Simulation summary

When AgCuSn (space group F4̄3m) is calculated with PET-OMat-S (machine-learned potential), the bulk modulus is 78 GPa.